Computed values

underdense amorphous InGaZnO$_4$ of density 5.53 g/cm³, Ga atom (neighbours O at 1.83, 1.83, 1.85 and 1.88 Å; nearest metal Zn at 3.06 Å; 3.59 Å from the defect) at interstitial H (charge 0; as H on metal; nearest metals Zn at 1.7 Å, Zn at 1.8 Å, Ga at 3.1 Å, Zn at 3.4 Å and Ga at 3.6 Å) / DFT (r2SCAN) (remark: a learned potential made the glass; the structure isn't a minimum in HSE06; this form is never the stable one in HSE06) / N$_s$↑ − N$_s$↓ in the atom's PAW sphere -0.003 electrons / p spin population ρ$_p$ inside the atom's PAW sphere -0.004 electrons / d spin density integrated over the atom's PAW sphere 0.002 electrons